First-principles data

compound  space group  system  method  result
Y₂RuNiZn  Imm2, No. 44  -  r²SCAN  lattice constant a 4.113 Å; lattice constant b 8.261 Å; lattice constant c 5.614 Å; density 7.016 g/cm³; mean distance to the nearest neighbour 2.640 Å
Hf₄ZrS₉Te  P3m1, No. 156  +3% [112̄0] uniaxial strain  r2SCAN+D3(BJ)  lowest optical phonon at the zone centre (negative if imaginary) 12.06 cm⁻¹
La₄O  Pm3̄m, No. 221  -  GGA-PBEsol  volume 26.5 Å³/atom
Sc₂TiN₂  Immm, No. 71  -  r²SCAN  energy of formation -1.66 eV/atom